Crystal, Space group, Case, Method, Calculated band gap [eV]
scheelite-type HfGeO4, -, "+2.4% uniaxial strain along [100], other dimensions held", DFT (PBEsol), 3.96
PbZnSe2, P63mc, -, HSE06 hybrid DFT, 1.49
YAlB, Cmcm, -, r2SCAN+D3(BJ), 0.00
B3P2Sb, P3m1, -, HISS, 0.79
Cs2TaOF5, I4mm, -, r2SCAN+D3(BJ)-ATM, 5.67
BaAgSb, P6_3/mmc, -, M05-2X, 2.64
Mg4In3Ga, P4/mmm, -, r2SCAN meta-GGA, 0.00
Ti2Ta2C3, C2/m, on the lattice of Cr2Ta2C3, HSE06 hybrid DFT, 0.00